1. SnGe3Se4 [Pm]: DFT-r2SCAN harmonic mean of the directional hole effective masses 0.360 m_e
2. hexagonal CO2 [P6_422, no. 181]: DFT-PBEsol heat of formation -0.73 eV per atom